Relaxed structures from a DFT study of Ga on P's site at the B core of the 30° Shockley partial in BP (F-43m)

They can include metastable forms and reference structures, such as a clean host or a free molecule. Learned potentials proposed many of the starting structures, and made any amorphous part.

The defect in the dipole's cell (B288GaP287, charge +2), relaxed in r2SCAN:
576
Lattice="17.1489 -15.7539 0.7958 16.2748 15.7539 -0.6512 0 0 12.8304" pbc="T T T"
P 10.002 7.536 -0.255
B 11.873 8.186 -0.167
B 22.994 8.188 -0.192
P 11.889 10.169 -0.157
P 13.768 4.909 -0.107
P 19.335 4.909 -0.081
B 15.623 5.56 -0.085
B 21.174 5.569 -0.12
P 15.605 7.526 -0.101
P 21.155 7.525 -0.133
B 17.459 8.176 -0.095
P 17.465 10.14 -0.076
B 13.763 10.809 -0.093
B 19.315 10.789 -0.091
P 17.545 2.289 -0.012
B 13.817 2.943 -0.05
B 19.382 2.947 -0.034
P 13.808 12.781 -0.033
P 19.34 12.753 -0.04
B 15.682 13.431 0
P 10.333 -0.366 0.145
P 15.793 -0.332 0.088
B 12.127 0.314 0.075
B 17.626 0.324 0.07
B 10.366 -2.343 0.243
B 21.479 -2.287 0.214
B 8.577 -5.026 0.381
B 25.269 -4.903 0.436
P 8.578 -3.114 0.374
P 25.264 -2.907 0.383
P 6.718 -5.629 0.47
B 27.151 -2.391 0.611
B 4.903 -2.349 0.57
P 4.955 -0.353 0.702
B 3.172 0.332 0.783
P 32.952 -0.335 0.922
Ga 27.356 -0.332 0.992
B 31.131 0.345 0.951
P 3.362 2.309 0.957
B 5.262 2.949 1.031
P 5.303 4.92 1.101
B 27.62 3.033 1.239
P 27.624 4.975 1.269
B 7.185 5.547 1.254
B 9.065 8.205 1.318
P 9.143 2.24 1.428
P 10.96 4.901 1.419
B 23.938 5.606 1.384
P 23.923 7.548 1.386
P 25.796 2.385 1.453
B 11 2.928 1.487
B 22.15 2.961 1.515
P 16.559 4.907 1.529
P 22.108 4.923 1.472
B 12.822 5.561 1.476
B 18.405 5.559 1.521
P 12.81 7.535 1.454
P 18.385 7.521 1.506
B 14.673 8.183 1.495
B 20.231 8.172 1.48
P 20.23 10.128 1.495
P 14.685 10.153 1.515
B 16.547 10.801 1.535
P 7.672 -0.541 1.597
B 20.417 0.33 1.649
P 14.762 2.288 1.58
P 20.322 2.295 1.571
B 16.607 2.943 1.579
P 16.586 12.767 1.592
B 18.443 13.424 1.588
B 16.824 -12.77 1.748
P 13.026 -0.341 1.712
P 18.579 -0.33 1.677
P 24.121 -0.306 1.694
B 9.383 0.291 1.715
B 14.857 0.324 1.682
P 14.965 -13.425 1.758
P 16.867 -10.804 1.809
B 18.729 -10.155 1.825
P 18.744 -8.187 1.85
B 15.038 -7.527 1.847
P 15.021 -5.566 1.835
B 16.867 -4.913 1.824
P 11.288 -2.978 1.849
P 16.824 -2.949 1.777
B 13.113 -2.305 1.79
B 18.67 -2.294 1.774
B 13.192 -10.133 1.859
P 13.191 -8.178 1.876
B 20.607 -7.54 1.889
P 20.599 -5.568 1.872
B 11.32 -4.937 1.889
B 22.462 -4.912 1.928
P 22.431 -2.939 1.864
B 24.293 -2.258 1.922
P 24.349 -8.216 2.026
B 9.498 -7.562 1.974
P 9.489 -5.619 1.977
B 7.647 -2.437 1.965
P 26.222 -5.555 2.085
B 5.797 -4.983 2.095
P 5.809 -3.038 2.125
B 28.1 -4.917 2.224
B 25.763 0.572 2.219
P 28.127 -2.915 2.281
B 6.025 0.295 2.275
B 30.026 -2.299 2.363
P 2.261 -0.343 2.368
B 0.442 0.334 2.409
P 30.155 -0.314 2.51
P 6.213 2.258 2.627
B 28.403 0.479 2.775
P 28.505 2.395 2.831
B 8.13 2.865 2.94
P 8.131 4.868 2.901
B 26.701 5.623 2.896
B 24.844 3.121 3.015
P 24.842 5.022 2.986
B 10.003 5.546 2.988
P 10.002 7.537 2.954
B 11.87 8.193 3.038
B 23.001 8.181 3.015
P 11.96 2.276 3.139
P 23.061 2.331 3.127
P 13.766 4.908 3.1
P 19.34 4.908 3.125
B 15.621 5.56 3.121
B 21.18 5.567 3.085
P 15.605 7.527 3.104
P 21.158 7.524 3.073
B 17.46 8.177 3.111
P 17.468 10.142 3.129
P 11.884 10.178 3.053
B 13.757 10.816 3.114
B 19.321 10.793 3.114
B 23.111 0.349 3.24
P 17.551 2.289 3.194
B 13.812 2.941 3.159
B 19.388 2.945 3.171
P 13.794 12.788 3.177
P 19.355 12.757 3.163
B 15.669 13.434 3.206
P 17.725 -13.436 3.339
P 15.809 -0.331 3.291
P 21.312 -0.323 3.285
B 12.068 0.314 3.304
B 17.643 0.325 3.272
B 19.599 -12.777 3.363
B 14.079 -12.739 3.392
P 14.104 -10.784 3.446
P 19.649 -10.811 3.43
B 15.955 -10.141 3.424
P 15.962 -8.178 3.447
B 17.816 -7.53 3.45
P 17.802 -5.565 3.437
B 14.091 -4.917 3.439
P 14.05 -2.956 3.395
P 19.613 -2.95 3.404
B 15.886 -2.295 3.37
B 21.463 -2.285 3.424
P 10.232 -0.373 3.375
B 21.523 -10.168 3.489
P 21.544 -8.192 3.509
B 12.267 -7.532 3.493
P 12.253 -5.578 3.482
B 19.656 -4.915 3.457
B 10.351 -2.329 3.455
P 10.426 -8.193 3.555
B 23.415 -7.542 3.598
P 23.42 -5.553 3.566
B 8.553 -4.961 3.593
B 25.293 -4.872 3.649
P 8.539 -3 3.59
P 25.303 -2.872 3.606
P 6.716 -5.623 3.678
B 4.936 -2.352 3.774
B 27.226 -2.239 3.901
P 5.075 -0.373 3.882
B 3.244 0.322 3.958
B 25.771 0.565 4.015
P 32.916 -0.334 4.13
B 31.083 0.35 4.187
P 3.375 2.303 4.155
B 5.27 2.941 4.227
P 27.453 -0.267 4.263
P 5.308 4.916 4.303
B 27.605 3.068 4.448
P 25.782 2.427 4.538
P 27.619 4.996 4.482
B 7.188 5.547 4.459
B 9.067 8.21 4.525
P 9.117 2.23 4.644
P 10.955 4.895 4.627
B 23.933 5.615 4.62
P 23.922 7.554 4.611
B 10.989 2.919 4.696
B 22.14 2.968 4.735
P 16.56 4.907 4.734
P 22.104 4.928 4.689
B 12.819 5.558 4.682
B 18.406 5.559 4.726
P 12.81 7.532 4.659
P 18.385 7.52 4.712
B 14.673 8.181 4.7
B 20.229 8.17 4.686
P 20.227 10.125 4.703
P 14.686 10.151 4.717
B 16.549 10.801 4.739
P 24.158 -0.268 4.812
P 14.766 2.288 4.784
P 20.315 2.296 4.787
B 16.609 2.943 4.784
P 16.589 12.767 4.792
B 18.448 13.423 4.787
P 13.043 -0.34 4.901
P 18.568 -0.33 4.899
B 14.868 0.324 4.876
B 20.397 0.331 4.878
P 14.954 -13.426 4.975
B 16.818 -12.77 4.959
P 16.864 -10.804 5.019
B 18.727 -10.153 5.034
P 15.021 -5.565 5.045
B 16.866 -4.912 5.033
P 11.292 -2.978 5.049
P 16.822 -2.949 4.987
B 13.116 -2.304 4.992
B 18.666 -2.294 4.986
B 9.276 0.279 4.984
B 13.19 -10.126 5.07
P 13.192 -8.174 5.087
P 18.745 -8.185 5.058
B 15.038 -7.525 5.056
B 20.608 -7.535 5.097
P 20.603 -5.562 5.079
B 11.322 -4.937 5.091
B 22.467 -4.9 5.135
P 22.44 -2.924 5.07
B 24.304 -2.227 5.117
P 24.352 -8.214 5.233
B 9.497 -7.56 5.173
P 9.491 -5.62 5.166
P 26.228 -5.551 5.298
B 5.792 -4.987 5.306
B 7.622 -2.431 5.261
B 28.106 -4.914 5.445
P 5.796 -3.045 5.35
P 28.141 -2.934 5.517
P 2.286 -0.344 5.545
B 5.913 0.312 5.546
B 30.035 -2.304 5.593
B 0.464 0.334 5.592
P 7.613 -0.538 5.662
P 30.154 -0.32 5.792
P 6.189 2.27 5.848
B 28.321 0.369 5.912
P 28.469 2.349 6.013
P 8.126 4.871 6.11
B 26.7 5.623 6.109
B 8.12 2.874 6.151
B 24.894 2.988 6.215
P 24.866 4.953 6.197
B 10.002 5.545 6.195
P 10.004 7.534 6.159
B 11.875 8.185 6.246
B 22.993 8.191 6.225
P 11.97 2.277 6.342
P 23.079 2.319 6.333
P 13.769 4.908 6.306
P 19.335 4.91 6.334
B 15.623 5.56 6.328
B 21.173 5.571 6.295
P 15.606 7.526 6.311
P 21.154 7.526 6.282
B 17.46 8.176 6.318
P 17.465 10.14 6.336
P 11.893 10.163 6.258
B 13.767 10.805 6.321
B 19.316 10.789 6.322
B 23.212 0.361 6.428
P 17.545 2.289 6.403
B 13.818 2.943 6.364
B 19.38 2.949 6.381
P 13.816 12.773 6.384
P 19.339 12.752 6.372
B 15.688 13.429 6.413
P 17.733 -13.437 6.541
P 15.793 -0.331 6.502
P 21.37 -0.319 6.483
B 12.127 0.314 6.49
B 17.626 0.325 6.484
B 14.052 -12.76 6.605
B 19.605 -12.78 6.564
P 19.652 -10.813 6.634
B 15.948 -10.148 6.633
P 17.803 -5.566 6.644
B 14.087 -4.916 6.648
P 14.045 -2.954 6.604
P 19.617 -2.946 6.61
B 15.881 -2.295 6.579
B 21.469 -2.282 6.63
P 10.334 -0.366 6.56
P 14.095 -10.797 6.655
B 21.526 -10.171 6.693
P 15.961 -8.183 6.655
P 21.545 -8.194 6.714
B 12.264 -7.532 6.703
B 17.814 -7.531 6.658
P 12.248 -5.577 6.691
B 19.657 -4.913 6.664
B 10.367 -2.343 6.659
P 10.419 -8.186 6.767
B 23.415 -7.542 6.804
P 23.418 -5.553 6.773
B 8.577 -5.025 6.797
P 8.578 -3.114 6.79
P 25.291 -2.865 6.819
P 6.718 -5.627 6.885
B 25.287 -4.869 6.856
B 4.903 -2.349 6.983
B 27.207 -2.253 7.126
P 4.956 -0.354 7.111
B 3.174 0.332 7.19
P 32.97 -0.338 7.329
B 31.162 0.337 7.371
P 3.363 2.308 7.37
B 5.263 2.949 7.444
P 27.365 -0.286 7.512
P 5.304 4.92 7.515
B 27.601 3.03 7.663
P 27.62 4.973 7.687
B 7.186 5.547 7.668
B 9.067 8.205 7.729
P 9.143 2.239 7.843
P 25.77 2.399 7.848
P 10.961 4.899 7.833
B 23.932 5.616 7.806
P 23.921 7.554 7.806
B 11.001 2.927 7.902
B 22.142 2.969 7.934
P 16.559 4.907 7.944
P 22.104 4.929 7.89
B 12.824 5.557 7.889
B 18.405 5.56 7.936
P 12.814 7.527 7.865
P 18.385 7.521 7.921
B 14.676 8.178 7.909
B 20.23 8.173 7.896
P 14.69 10.146 7.927
P 20.229 10.128 7.91
B 16.55 10.798 7.949
P 7.671 -0.541 8.01
P 14.763 2.289 7.995
P 20.317 2.297 7.988
B 16.607 2.944 7.994
P 16.592 12.763 8.006
B 18.448 13.422 8.002
P 13.026 -0.341 8.128
P 18.575 -0.329 8.095
P 24.077 -0.277 8.097
B 9.382 0.291 8.13
B 14.859 0.325 8.097
B 20.406 0.333 8.069
P 14.972 -13.432 8.172
B 16.826 -12.771 8.162
P 16.869 -10.805 8.224
B 18.729 -10.155 8.24
B 16.866 -4.913 8.239
P 16.823 -2.95 8.193
B 13.113 -2.304 8.206
B 18.666 -2.294 8.19
B 13.187 -10.136 8.278
P 13.191 -8.181 8.293
P 18.745 -8.187 8.264
B 15.036 -7.528 8.263
B 20.608 -7.538 8.303
P 15.02 -5.567 8.251
P 20.6 -5.566 8.286
B 11.319 -4.936 8.306
B 22.461 -4.905 8.342
P 11.288 -2.977 8.265
P 22.429 -2.932 8.278
B 24.281 -2.237 8.334
P 24.352 -8.215 8.44
B 9.496 -7.558 8.394
P 9.489 -5.617 8.396
B 7.647 -2.437 8.38
B 25.766 0.534 8.408
P 26.232 -5.557 8.499
B 5.797 -4.982 8.511
P 5.808 -3.037 8.54
B 28.115 -4.931 8.644
P 28.159 -2.956 8.711
B 6.023 0.294 8.689
B 30.058 -2.319 8.789
P 2.275 -0.344 8.778
B 0.466 0.331 8.816
P 30.254 -0.338 8.955
B 28.478 0.333 9.027
P 6.212 2.257 9.041
P 28.519 2.329 9.201
P 8.13 4.867 9.315
B 26.701 5.615 9.312
B 8.129 2.864 9.354
B 24.845 3.111 9.414
P 24.841 5.015 9.402
B 10.003 5.543 9.402
P 10.003 7.532 9.366
B 23 8.182 9.434
P 23.06 2.332 9.542
P 13.766 4.908 9.516
P 19.339 4.909 9.542
B 15.622 5.56 9.537
B 21.179 5.569 9.504
P 15.606 7.526 9.52
P 21.157 7.525 9.49
B 11.876 8.176 9.452
B 17.46 8.176 9.527
P 17.469 10.141 9.545
P 11.895 10.151 9.461
B 13.766 10.799 9.53
B 19.321 10.792 9.531
B 23.1 0.352 9.649
P 11.959 2.277 9.554
P 17.551 2.29 9.611
B 13.812 2.941 9.575
B 19.388 2.947 9.589
P 13.812 12.768 9.594
P 19.356 12.757 9.579
B 15.685 13.426 9.624
P 15.809 -0.331 9.708
P 21.31 -0.32 9.707
B 12.068 0.314 9.719
B 17.644 0.326 9.691
P 17.731 -13.438 9.752
B 14.078 -12.763 9.804
B 19.601 -12.777 9.777
P 19.651 -10.811 9.844
B 15.952 -10.148 9.839
P 14.05 -2.956 9.811
P 19.611 -2.95 9.818
B 15.886 -2.295 9.786
B 21.458 -2.284 9.838
P 10.232 -0.372 9.79
P 14.103 -10.8 9.859
B 21.524 -10.169 9.903
P 15.961 -8.183 9.861
P 21.544 -8.193 9.922
B 12.266 -7.535 9.909
B 17.814 -7.533 9.864
P 12.252 -5.579 9.898
P 17.801 -5.567 9.852
B 14.091 -4.918 9.855
B 19.654 -4.916 9.871
B 10.351 -2.328 9.871
P 10.426 -8.197 9.973
B 23.415 -7.544 10.01
P 23.419 -5.556 9.977
B 8.552 -4.959 10.01
P 8.538 -2.998 10.006
P 25.304 -2.881 10.01
P 6.715 -5.622 10.096
B 25.293 -4.88 10.056
B 4.936 -2.352 10.19
B 27.236 -2.278 10.297
P 5.076 -0.373 10.299
B 25.818 0.521 10.296
B 3.246 0.321 10.376
P 32.965 -0.34 10.548
P 27.505 -0.306 10.576
B 31.164 0.331 10.581
P 3.376 2.302 10.571
B 5.27 2.939 10.642
P 5.307 4.915 10.718
B 27.623 3.018 10.836
P 25.8 2.38 10.911
P 27.627 4.966 10.885
B 7.187 5.543 10.873
B 9.065 8.2 10.937
P 10.954 4.895 11.043
B 23.938 5.604 11.036
P 23.924 7.548 11.028
P 9.117 2.231 11.06
B 10.988 2.919 11.112
P 22.106 4.925 11.106
B 12.819 5.555 11.1
B 18.405 5.559 11.143
P 12.811 7.53 11.076
P 18.384 7.52 11.129
B 14.675 8.178 11.119
B 20.229 8.171 11.104
P 14.689 10.148 11.137
P 20.226 10.126 11.12
P 24.196 -0.282 11.193
P 14.765 2.289 11.2
P 20.319 2.295 11.205
B 16.609 2.944 11.2
B 22.147 2.964 11.152
P 16.559 4.907 11.151
B 16.55 10.798 11.157
P 16.593 12.765 11.212
B 18.451 13.423 11.206
P 13.042 -0.34 11.317
P 18.573 -0.33 11.32
B 14.867 0.324 11.292
B 20.404 0.331 11.3
P 14.972 -13.437 11.382
B 16.825 -12.771 11.374
P 16.867 -10.805 11.432
B 18.728 -10.154 11.449
B 16.866 -4.914 11.448
P 16.822 -2.95 11.403
B 13.116 -2.305 11.407
B 18.667 -2.295 11.402
B 9.275 0.28 11.4
B 13.191 -10.138 11.48
P 13.191 -8.181 11.5
P 18.744 -8.186 11.472
B 15.037 -7.529 11.47
B 20.608 -7.538 11.511
P 15.02 -5.568 11.459
P 20.601 -5.565 11.492
B 11.321 -4.938 11.506
B 22.465 -4.907 11.546
P 11.291 -2.978 11.465
P 22.437 -2.93 11.477
B 24.304 -2.247 11.519
P 24.349 -8.218 11.646
B 9.498 -7.563 11.587
P 9.49 -5.621 11.582
P 26.224 -5.561 11.705
B 5.792 -4.986 11.723
B 7.622 -2.43 11.677
B 28.112 -4.95 11.838
P 5.795 -3.044 11.767
P 28.142 -2.977 11.906
B 30.039 -2.319 11.995
P 2.292 -0.344 11.971
B 0.473 0.331 12.016
B 5.911 0.312 11.964
P 7.612 -0.537 12.079
P 30.2 -0.326 12.157
B 28.427 0.357 12.163
P 6.188 2.271 12.264
P 28.485 2.322 12.416
P 8.126 4.872 12.526
B 26.708 5.607 12.513
B 8.119 2.874 12.567
B 24.921 2.942 12.617
P 24.879 4.927 12.608
B 10.001 5.545 12.612
P 23.094 2.306 12.746
B 23.268 0.352 12.836
P 11.969 2.278 12.758
P 21.396 -0.323 12.901
P 17.735 -13.438 12.958
B 14.061 -12.767 13.012
B 19.606 -12.781 12.981
P 19.651 -10.814 13.049
B 15.95 -10.15 13.046
P 14.045 -2.955 13.019
P 19.62 -2.946 13.024
B 15.881 -2.296 12.994
P 14.095 -10.8 13.067
B 21.524 -10.176 13.109
P 15.96 -8.184 13.069
P 21.541 -8.199 13.129
B 12.264 -7.536 13.115
B 17.815 -7.533 13.072
P 12.247 -5.579 13.105
P 17.803 -5.566 13.059
B 14.087 -4.918 13.063
B 19.66 -4.914 13.078
P 10.421 -8.196 13.177
B 23.409 -7.555 13.219
P 23.406 -5.568 13.184
